Relaxed structures from a DFT study of CoAl (Pm-3m); in tension along [100]

They can include metastable forms, forms that only their symmetry keeps from distorting, and reference structures, such as a clean host or a free molecule. Many lattices were held, and may come from another functional.

The crystal (CoAl), relaxed in r2SCAN with its tensile strain held at 1% and its other strains free:
{"group": "P4/mmm", "cell": {"a": 2.812, "c": 2.848}, "sites": [["Al", "1d", 0.5, 0.5, 0.5], ["Co", "1a", 0, 0, 0]]}

The crystal (CoAl), relaxed in r2SCAN with its tensile strain held at 2.5% and its other strains free:
{"group": "P4/mmm", "cell": {"a": 2.8, "c": 2.89}, "sites": [["Al", "1d", 0.5, 0.5, 0.5], ["Co", "1a", 0, 0, 0]]}

The crystal (CoAl), relaxed in r2SCAN with its tensile strain held at 5% and its other strains free:
{"group": "P4/mmm", "cell": {"a": 2.78, "c": 2.961}, "sites": [["Al", "1d", 0.5, 0.5, 0.5], ["Co", "1a", 0, 0, 0]]}

The crystal (CoAl), relaxed in r2SCAN with its tensile strain held at 7.5% and its other strains free:
{"group": "P4/mmm", "cell": {"a": 2.759, "c": 3.031}, "sites": [["Al", "1d", 0.5, 0.5, 0.5], ["Co", "1a", 0, 0, 0]]}

The crystal (CoAl), relaxed in r2SCAN with its tensile strain held at 10% and its other strains free:
{"group": "P4/mmm", "cell": {"a": 2.739, "c": 3.102}, "sites": [["Al", "1d", 0.5, 0.5, 0.5], ["Co", "1a", 0, 0, 0]]}

The crystal (CoAl), relaxed in r2SCAN with its tensile strain held at 12.5% and its other strains free:
{"group": "P4/mmm", "cell": {"a": 2.72, "c": 3.172}, "sites": [["Al", "1d", 0.5, 0.5, 0.5], ["Co", "1a", 0, 0, 0]]}

The crystal (CoAl), relaxed in r2SCAN with its tensile strain held at 15% and its other strains free:
{"group": "P4/mmm", "cell": {"a": 2.701, "c": 3.243}, "sites": [["Al", "1d", 0.5, 0.5, 0.5], ["Co", "1a", 0, 0, 0]]}

The crystal (CoAl), relaxed in r2SCAN with its tensile strain held at 17.5% and its other strains free:
{"group": "P4/mmm", "cell": {"a": 2.679, "c": 3.313}, "sites": [["Al", "1d", 0.5, 0.5, 0.5], ["Co", "1a", 0, 0, 0]]}

The crystal (CoAl), relaxed in r2SCAN with its tensile strain held at 20% and its other strains free:
{"group": "P4/mmm", "cell": {"a": 2.658, "c": 3.384}, "sites": [["Al", "1d", 0.5, 0.5, 0.5], ["Co", "1a", 0, 0, 0]]}

The crystal (CoAl), relaxed in r2SCAN with its tensile strain held at 22.5% and its other strains free:
{"group": "P4/mmm", "cell": {"a": 2.639, "c": 3.454}, "sites": [["Al", "1d", 0.5, 0.5, 0.5], ["Co", "1a", 0, 0, 0]]}

The crystal (CoAl), relaxed in r2SCAN with its tensile strain held at 25% and its other strains free:
{"group": "P4/mmm", "cell": {"a": 2.622, "c": 3.525}, "sites": [["Al", "1d", 0.5, 0.5, 0.5], ["Co", "1a", 0, 0, 0]]}

The crystal (CoAl), relaxed in r2SCAN with its tensile strain held at 27.5% and its other strains free:
{"group": "P4/mmm", "cell": {"a": 2.605, "c": 3.595}, "sites": [["Al", "1d", 0.5, 0.5, 0.5], ["Co", "1a", 0, 0, 0]]}

The crystal (CoAl), relaxed in r2SCAN with its tensile strain held at 30% and its other strains free:
{"group": "P4/mmm", "cell": {"a": 2.59, "c": 3.666}, "sites": [["Al", "1d", 0.5, 0.5, 0.5], ["Co", "1a", 0, 0, 0]]}

The crystal (CoAl), relaxed in r2SCAN with its tensile strain held at 32.5% and its other strains free:
{"group": "P4/mmm", "cell": {"a": 2.578, "c": 3.736}, "sites": [["Al", "1d", 0.5, 0.5, 0.5], ["Co", "1a", 0, 0, 0]]}

The crystal (CoAl), relaxed in r2SCAN with its tensile strain held at 35% and its other strains free:
{"group": "P4/mmm", "cell": {"a": 2.567, "c": 3.807}, "sites": [["Al", "1d", 0.5, 0.5, 0.5], ["Co", "1a", 0, 0, 0]]}

The crystal (CoAl), relaxed in r2SCAN with its tensile strain held at 37.5% and its other strains free:
{"group": "P4/mmm", "cell": {"a": 2.558, "c": 3.877}, "sites": [["Al", "1d", 0.5, 0.5, 0.5], ["Co", "1a", 0, 0, 0]]}

The crystal (CoAl), relaxed in r2SCAN with its tensile strain held at 40% and its other strains free:
{"group": "P4/mmm", "cell": {"a": 2.549, "c": 3.948}, "sites": [["Al", "1d", 0.5, 0.5, 0.5], ["Co", "1a", 0, 0, 0]]}

The crystal (CoAl), relaxed in r2SCAN with its tensile strain held at 42.5% and its other strains free:
{"group": "P4/mmm", "cell": {"a": 2.542, "c": 4.018}, "sites": [["Al", "1d", 0.5, 0.5, 0.5], ["Co", "1a", 0, 0, 0]]}

The crystal (CoAl), relaxed in r2SCAN with its tensile strain held at 45% and its other strains free:
{"group": "P4/mmm", "cell": {"a": 2.536, "c": 4.089}, "sites": [["Al", "1d", 0.5, 0.5, 0.5], ["Co", "1a", 0, 0, 0]]}

The crystal (CoAl), relaxed in r2SCAN with its tensile strain held at 47.5% and its other strains free:
{"group": "P4/mmm", "cell": {"a": 2.53, "c": 4.159}, "sites": [["Al", "1d", 0.5, 0.5, 0.5], ["Co", "1a", 0, 0, 0]]}

The crystal (CoAl), relaxed in r2SCAN with its tensile strain held at 50% and its other strains free:
{"group": "P4/mmm", "cell": {"a": 2.524, "c": 4.23}, "sites": [["Al", "1d", 0.5, 0.5, 0.5], ["Co", "1a", 0, 0, 0]]}

The crystal (CoAl), relaxed in r2SCAN with its tensile strain held at 52.5% and its other strains free:
{"group": "P4/mmm", "cell": {"a": 2.518, "c": 4.3}, "sites": [["Al", "1d", 0.5, 0.5, 0.5], ["Co", "1a", 0, 0, 0]]}

The crystal (CoAl), relaxed in r2SCAN with its tensile strain held at 55% and its other strains free:
{"group": "P4/mmm", "cell": {"a": 2.514, "c": 4.371}, "sites": [["Al", "1d", 0.5, 0.5, 0.5], ["Co", "1a", 0, 0, 0]]}

The crystal (CoAl), relaxed in r2SCAN with its tensile strain held at 57.5% and its other strains free:
{"group": "P4/mmm", "cell": {"a": 2.51, "c": 4.441}, "sites": [["Al", "1d", 0.5, 0.5, 0.5], ["Co", "1a", 0, 0, 0]]}

The crystal (CoAl), relaxed in r2SCAN with its tensile strain held at 60% and its other strains free:
{"group": "P4/mmm", "cell": {"a": 2.506, "c": 4.512}, "sites": [["Al", "1d", 0.5, 0.5, 0.5], ["Co", "1a", 0, 0, 0]]}

The crystal (CoAl), relaxed in r2SCAN with its tensile strain held at 65% and its other strains free:
{"group": "P4/mmm", "cell": {"a": 2.497, "c": 4.653}, "sites": [["Al", "1d", 0.5, 0.5, 0.5], ["Co", "1a", 0, 0, 0]]}

The crystal (CoAl), relaxed in r2SCAN with its tensile strain held at 67.5% and its other strains free:
{"group": "P4/mmm", "cell": {"a": 2.495, "c": 4.723}, "sites": [["Al", "1d", 0.5, 0.5, 0.5], ["Co", "1a", 0, 0, 0]]}

The crystal (CoAl), relaxed in r2SCAN with its tensile strain held at 70% and its other strains free:
{"group": "P4/mmm", "cell": {"a": 2.49, "c": 4.794}, "sites": [["Al", "1d", 0.5, 0.5, 0.5], ["Co", "1a", 0, 0, 0]]}

The crystal (CoAl), relaxed in r2SCAN with its tensile strain held at 62.5% and its other strains free:
{"group": "P4/mmm", "cell": {"a": 2.502, "c": 4.582}, "sites": [["Al", "1d", 0.5, 0.5, 0.5], ["Co", "1a", 0, 0, 0]]}

The crystal (CoAl), relaxed in PBEsol with its tensile strain held at 1% and its other strains free:
{"group": "P4/mmm", "cell": {"a": 2.815, "c": 2.852}, "sites": [["Al", "1d", 0.5, 0.5, 0.5], ["Co", "1a", 0, 0, 0]]}

The crystal (CoAl), relaxed in PBEsol with its tensile strain held at 2.5% and its other strains free:
{"group": "P4/mmm", "cell": {"a": 2.802, "c": 2.895}, "sites": [["Al", "1d", 0.5, 0.5, 0.5], ["Co", "1a", 0, 0, 0]]}

The crystal (CoAl), relaxed in PBEsol with its tensile strain held at 5% and its other strains free:
{"group": "P4/mmm", "cell": {"a": 2.779, "c": 2.965}, "sites": [["Al", "1d", 0.5, 0.5, 0.5], ["Co", "1a", 0, 0, 0]]}

The crystal (CoAl), relaxed in PBEsol with its tensile strain held at 7.5% and its other strains free:
{"group": "P4/mmm", "cell": {"a": 2.758, "c": 3.036}, "sites": [["Al", "1d", 0.5, 0.5, 0.5], ["Co", "1a", 0, 0, 0]]}

The crystal (CoAl), relaxed in PBEsol with its tensile strain held at 10% and its other strains free:
{"group": "P4/mmm", "cell": {"a": 2.737, "c": 3.106}, "sites": [["Al", "1d", 0.5, 0.5, 0.5], ["Co", "1a", 0, 0, 0]]}

The crystal (CoAl), relaxed in PBEsol with its tensile strain held at 12.5% and its other strains free:
{"group": "P4/mmm", "cell": {"a": 2.715, "c": 3.177}, "sites": [["Al", "1d", 0.5, 0.5, 0.5], ["Co", "1a", 0, 0, 0]]}

The crystal (CoAl), relaxed in PBEsol with its tensile strain held at 15% and its other strains free:
{"group": "P4/mmm", "cell": {"a": 2.693, "c": 3.248}, "sites": [["Al", "1d", 0.5, 0.5, 0.5], ["Co", "1a", 0, 0, 0]]}

The crystal (CoAl), relaxed in PBEsol with its tensile strain held at 17.5% and its other strains free:
{"group": "P4/mmm", "cell": {"a": 2.672, "c": 3.318}, "sites": [["Al", "1d", 0.5, 0.5, 0.5], ["Co", "1a", 0, 0, 0]]}

The crystal (CoAl), relaxed in PBEsol with its tensile strain held at 20% and its other strains free:
{"group": "P4/mmm", "cell": {"a": 2.652, "c": 3.389}, "sites": [["Al", "1d", 0.5, 0.5, 0.5], ["Co", "1a", 0, 0, 0]]}

The crystal (CoAl), relaxed in PBEsol with its tensile strain held at 22.5% and its other strains free:
{"group": "P4/mmm", "cell": {"a": 2.635, "c": 3.459}, "sites": [["Al", "1d", 0.5, 0.5, 0.5], ["Co", "1a", 0, 0, 0]]}

The crystal (CoAl), relaxed in PBEsol with its tensile strain held at 25% and its other strains free:
{"group": "P4/mmm", "cell": {"a": 2.617, "c": 3.53}, "sites": [["Al", "1d", 0.5, 0.5, 0.5], ["Co", "1a", 0, 0, 0]]}

The crystal (CoAl), relaxed in PBEsol with its tensile strain held at 27.5% and its other strains free:
{"group": "P4/mmm", "cell": {"a": 2.603, "c": 3.601}, "sites": [["Al", "1d", 0.5, 0.5, 0.5], ["Co", "1a", 0, 0, 0]]}

The crystal (CoAl), relaxed in PBEsol with its tensile strain held at 30% and its other strains free:
{"group": "P4/mmm", "cell": {"a": 2.588, "c": 3.671}, "sites": [["Al", "1d", 0.5, 0.5, 0.5], ["Co", "1a", 0, 0, 0]]}

The crystal (CoAl), relaxed in PBEsol with its tensile strain held at 32.5% and its other strains free:
{"group": "P4/mmm", "cell": {"a": 2.577, "c": 3.742}, "sites": [["Al", "1d", 0.5, 0.5, 0.5], ["Co", "1a", 0, 0, 0]]}

The crystal (CoAl), relaxed in PBEsol with its tensile strain held at 35% and its other strains free:
{"group": "P4/mmm", "cell": {"a": 2.566, "c": 3.812}, "sites": [["Al", "1d", 0.5, 0.5, 0.5], ["Co", "1a", 0, 0, 0]]}

The crystal (CoAl), relaxed in PBEsol with its tensile strain held at 37.5% and its other strains free:
{"group": "P4/mmm", "cell": {"a": 2.558, "c": 3.883}, "sites": [["Al", "1d", 0.5, 0.5, 0.5], ["Co", "1a", 0, 0, 0]]}

The crystal (CoAl), relaxed in PBEsol with its tensile strain held at 40% and its other strains free:
{"group": "P4/mmm", "cell": {"a": 2.55, "c": 3.954}, "sites": [["Al", "1d", 0.5, 0.5, 0.5], ["Co", "1a", 0, 0, 0]]}

The crystal (CoAl), relaxed in PBEsol with its tensile strain held at 42.5% and its other strains free:
{"group": "P4/mmm", "cell": {"a": 2.543, "c": 4.024}, "sites": [["Al", "1d", 0.5, 0.5, 0.5], ["Co", "1a", 0, 0, 0]]}

The crystal (CoAl), relaxed in PBEsol with its tensile strain held at 45% and its other strains free:
{"group": "P4/mmm", "cell": {"a": 2.536, "c": 4.095}, "sites": [["Al", "1d", 0.5, 0.5, 0.5], ["Co", "1a", 0, 0, 0]]}

The crystal (CoAl), relaxed in PBEsol with its tensile strain held at 47.5% and its other strains free:
{"group": "P4/mmm", "cell": {"a": 2.531, "c": 4.166}, "sites": [["Al", "1d", 0.5, 0.5, 0.5], ["Co", "1a", 0, 0, 0]]}

The crystal (CoAl), relaxed in PBEsol with its tensile strain held at 50% and its other strains free:
{"group": "P4/mmm", "cell": {"a": 2.524, "c": 4.236}, "sites": [["Al", "1d", 0.5, 0.5, 0.5], ["Co", "1a", 0, 0, 0]]}

The crystal (CoAl), relaxed in PBEsol with its tensile strain held at 52.5% and its other strains free:
{"group": "P4/mmm", "cell": {"a": 2.52, "c": 4.307}, "sites": [["Al", "1d", 0.5, 0.5, 0.5], ["Co", "1a", 0, 0, 0]]}

The crystal (CoAl), relaxed in PBEsol with its tensile strain held at 55% and its other strains free:
{"group": "P4/mmm", "cell": {"a": 2.514, "c": 4.377}, "sites": [["Al", "1d", 0.5, 0.5, 0.5], ["Co", "1a", 0, 0, 0]]}

The crystal (CoAl), relaxed in PBEsol with its tensile strain held at 57.5% and its other strains free:
{"group": "P4/mmm", "cell": {"a": 2.511, "c": 4.448}, "sites": [["Al", "1d", 0.5, 0.5, 0.5], ["Co", "1a", 0, 0, 0]]}

The crystal (CoAl), relaxed in PBEsol with its tensile strain held at 62.5% and its other strains free:
{"group": "P4/mmm", "cell": {"a": 2.502, "c": 4.589}, "sites": [["Al", "1d", 0.5, 0.5, 0.5], ["Co", "1a", 0, 0, 0]]}

The crystal (CoAl), relaxed in PBEsol with its tensile strain held at 65% and its other strains free:
{"group": "P4/mmm", "cell": {"a": 2.498, "c": 4.66}, "sites": [["Al", "1d", 0.5, 0.5, 0.5], ["Co", "1a", 0, 0, 0]]}

The crystal (CoAl), relaxed in PBEsol with its tensile strain held at 67.5% and its other strains free:
{"group": "P4/mmm", "cell": {"a": 2.493, "c": 4.73}, "sites": [["Al", "1d", 0.5, 0.5, 0.5], ["Co", "1a", 0, 0, 0]]}

The crystal (CoAl), relaxed in PBEsol with its tensile strain held at 70% and its other strains free:
{"group": "P4/mmm", "cell": {"a": 2.489, "c": 4.801}, "sites": [["Al", "1d", 0.5, 0.5, 0.5], ["Co", "1a", 0, 0, 0]]}

The crystal (CoAl), relaxed in PBEsol with its tensile strain held at 60% and its other strains free:
{"group": "P4/mmm", "cell": {"a": 2.506, "c": 4.519}, "sites": [["Al", "1d", 0.5, 0.5, 0.5], ["Co", "1a", 0, 0, 0]]}

The crystal (CoAl), relaxed in RPBE with its tensile strain held at 1% and its other strains free:
{"group": "P4/mmm", "cell": {"a": 2.864, "c": 2.902}, "sites": [["Al", "1d", 0.5, 0.5, 0.5], ["Co", "1a", 0, 0, 0]]}

The crystal (CoAl), relaxed in RPBE with its tensile strain held at 2.5% and its other strains free:
{"group": "P4/mmm", "cell": {"a": 2.85, "c": 2.945}, "sites": [["Al", "1d", 0.5, 0.5, 0.5], ["Co", "1a", 0, 0, 0]]}

The crystal (CoAl), relaxed in RPBE with its tensile strain held at 5% and its other strains free:
{"group": "P4/mmm", "cell": {"a": 2.828, "c": 3.017}, "sites": [["Al", "1d", 0.5, 0.5, 0.5], ["Co", "1a", 0, 0, 0]]}

The crystal (CoAl), relaxed in RPBE with its tensile strain held at 7.5% and its other strains free:
{"group": "P4/mmm", "cell": {"a": 2.806, "c": 3.089}, "sites": [["Al", "1d", 0.5, 0.5, 0.5], ["Co", "1a", 0, 0, 0]]}

The crystal (CoAl), relaxed in RPBE with its tensile strain held at 10% and its other strains free:
{"group": "P4/mmm", "cell": {"a": 2.785, "c": 3.16}, "sites": [["Al", "1d", 0.5, 0.5, 0.5], ["Co", "1a", 0, 0, 0]]}

The crystal (CoAl), relaxed in RPBE with its tensile strain held at 12.5% and its other strains free:
{"group": "P4/mmm", "cell": {"a": 2.763, "c": 3.232}, "sites": [["Al", "1d", 0.5, 0.5, 0.5], ["Co", "1a", 0, 0, 0]]}

The crystal (CoAl), relaxed in RPBE with its tensile strain held at 15% and its other strains free:
{"group": "P4/mmm", "cell": {"a": 2.741, "c": 3.304}, "sites": [["Al", "1d", 0.5, 0.5, 0.5], ["Co", "1a", 0, 0, 0]]}

The crystal (CoAl), relaxed in RPBE with its tensile strain held at 17.5% and its other strains free:
{"group": "P4/mmm", "cell": {"a": 2.72, "c": 3.376}, "sites": [["Al", "1d", 0.5, 0.5, 0.5], ["Co", "1a", 0, 0, 0]]}

The crystal (CoAl), relaxed in RPBE with its tensile strain held at 20% and its other strains free:
{"group": "P4/mmm", "cell": {"a": 2.699, "c": 3.448}, "sites": [["Al", "1d", 0.5, 0.5, 0.5], ["Co", "1a", 0, 0, 0]]}

The crystal (CoAl), relaxed in RPBE with its tensile strain held at 22.5% and its other strains free:
{"group": "P4/mmm", "cell": {"a": 2.682, "c": 3.52}, "sites": [["Al", "1d", 0.5, 0.5, 0.5], ["Co", "1a", 0, 0, 0]]}

The crystal (CoAl), relaxed in RPBE with its tensile strain held at 25% and its other strains free:
{"group": "P4/mmm", "cell": {"a": 2.665, "c": 3.591}, "sites": [["Al", "1d", 0.5, 0.5, 0.5], ["Co", "1a", 0, 0, 0]]}

The crystal (CoAl), relaxed in RPBE with its tensile strain held at 27.5% and its other strains free:
{"group": "P4/mmm", "cell": {"a": 2.65, "c": 3.663}, "sites": [["Al", "1d", 0.5, 0.5, 0.5], ["Co", "1a", 0, 0, 0]]}

The crystal (CoAl), relaxed in RPBE with its tensile strain held at 30% and its other strains free:
{"group": "P4/mmm", "cell": {"a": 2.635, "c": 3.735}, "sites": [["Al", "1d", 0.5, 0.5, 0.5], ["Co", "1a", 0, 0, 0]]}

The crystal (CoAl), relaxed in RPBE with its tensile strain held at 32.5% and its other strains free:
{"group": "P4/mmm", "cell": {"a": 2.624, "c": 3.807}, "sites": [["Al", "1d", 0.5, 0.5, 0.5], ["Co", "1a", 0, 0, 0]]}

The crystal (CoAl), relaxed in RPBE with its tensile strain held at 35% and its other strains free:
{"group": "P4/mmm", "cell": {"a": 2.614, "c": 3.879}, "sites": [["Al", "1d", 0.5, 0.5, 0.5], ["Co", "1a", 0, 0, 0]]}

The crystal (CoAl), relaxed in RPBE with its tensile strain held at 37.5% and its other strains free:
{"group": "P4/mmm", "cell": {"a": 2.606, "c": 3.951}, "sites": [["Al", "1d", 0.5, 0.5, 0.5], ["Co", "1a", 0, 0, 0]]}

The crystal (CoAl), relaxed in RPBE with its tensile strain held at 40% and its other strains free:
{"group": "P4/mmm", "cell": {"a": 2.597, "c": 4.022}, "sites": [["Al", "1d", 0.5, 0.5, 0.5], ["Co", "1a", 0, 0, 0]]}

The crystal (CoAl), relaxed in RPBE with its tensile strain held at 42.5% and its other strains free:
{"group": "P4/mmm", "cell": {"a": 2.591, "c": 4.094}, "sites": [["Al", "1d", 0.5, 0.5, 0.5], ["Co", "1a", 0, 0, 0]]}

The crystal (CoAl), relaxed in RPBE with its tensile strain held at 45% and its other strains free:
{"group": "P4/mmm", "cell": {"a": 2.584, "c": 4.166}, "sites": [["Al", "1d", 0.5, 0.5, 0.5], ["Co", "1a", 0, 0, 0]]}

The crystal (CoAl), relaxed in RPBE with its tensile strain held at 47.5% and its other strains free:
{"group": "P4/mmm", "cell": {"a": 2.579, "c": 4.238}, "sites": [["Al", "1d", 0.5, 0.5, 0.5], ["Co", "1a", 0, 0, 0]]}

The crystal (CoAl), relaxed in RPBE with its tensile strain held at 50% and its other strains free:
{"group": "P4/mmm", "cell": {"a": 2.574, "c": 4.31}, "sites": [["Al", "1d", 0.5, 0.5, 0.5], ["Co", "1a", 0, 0, 0]]}

The crystal (CoAl), relaxed in RPBE with its tensile strain held at 52.5% and its other strains free:
{"group": "P4/mmm", "cell": {"a": 2.569, "c": 4.382}, "sites": [["Al", "1d", 0.5, 0.5, 0.5], ["Co", "1a", 0, 0, 0]]}

The crystal (CoAl), relaxed in RPBE with its tensile strain held at 55% and its other strains free:
{"group": "P4/mmm", "cell": {"a": 2.565, "c": 4.453}, "sites": [["Al", "1d", 0.5, 0.5, 0.5], ["Co", "1a", 0, 0, 0]]}

The crystal (CoAl), relaxed in RPBE with its tensile strain held at 57.5% and its other strains free:
{"group": "P4/mmm", "cell": {"a": 2.559, "c": 4.525}, "sites": [["Al", "1d", 0.5, 0.5, 0.5], ["Co", "1a", 0, 0, 0]]}

The crystal (CoAl), relaxed in RPBE with its tensile strain held at 62.5% and its other strains free:
{"group": "P4/mmm", "cell": {"a": 2.551, "c": 4.669}, "sites": [["Al", "1d", 0.5, 0.5, 0.5], ["Co", "1a", 0, 0, 0]]}

The crystal (CoAl), relaxed in RPBE with its tensile strain held at 65% and its other strains free:
{"group": "P4/mmm", "cell": {"a": 2.548, "c": 4.741}, "sites": [["Al", "1d", 0.5, 0.5, 0.5], ["Co", "1a", 0, 0, 0]]}

The crystal (CoAl), relaxed in RPBE with its tensile strain held at 67.5% and its other strains free:
{"group": "P4/mmm", "cell": {"a": 2.544, "c": 4.813}, "sites": [["Al", "1d", 0.5, 0.5, 0.5], ["Co", "1a", 0, 0, 0]]}

The crystal (CoAl), relaxed in RPBE with its tensile strain held at 60% and its other strains free:
{"group": "P4/mmm", "cell": {"a": 2.556, "c": 4.597}, "sites": [["Al", "1d", 0.5, 0.5, 0.5], ["Co", "1a", 0, 0, 0]]}
